When the band of the Si-O stretch of OH bonded to Si (mixed with the bend of OH bonded to Si; motion of the slab's own bonds; one mode per cell) at the reacting site after the step O-HfCl3* + H → O-HfCl2* + HCl (earlier: HfCl4 binds at O-H and loses Cl as HCl) on hydroxylated (101) face of α-cristobalite SiO2 with 4.9 OH nm⁻² present as single silanols (supercell cross-section 1.6 nm²) is calculated with PBEsol (remark: the product may have lower forms), the mean bond distance of the stretching bonds is 1.650 Å.

We ran r²SCAN+rVV10 on the band of the O-H stretch of OH bonded to two Hf (3 modes per cell) at the reacting site before the step O-H* + O-Hf(OH)3* → (O)2Hf(OH)2* + H2O (earlier: HfCl4 binds at O-H and loses Cl as HCl, then H2O replaces the grafted group's Cl with OH, releasing HCl (three times)) on hydroxylated monoclinic HfO2(-111) with terminal and bridging OH densities of 2.3 and 2.3 nm⁻² respectively (supercell cross-section 1.3 nm²) and found that its mean bond distance of the stretching bonds is 0.965 Å and its interatomic force constant along the bond axis, from the Cartesian Hessian is 47.9 eV/Å².